Crystal, Functional, Stretched Mo-N bond length in the TS geometry (bond breaking) [Å], "abs(ν_imag) at the TS, rigid slab [cm-1]", "Q_ads^TS (Bader, net) [e]", ZPE correction to the forward barrier [eV]
the reaction Mo(NH2)(CO)2* → Mo(CO)2* + NH2* on Mo/N-terminated β-Mo2N(001), rev-vdW-DF2, 3.07, 190, -1.54, 0.00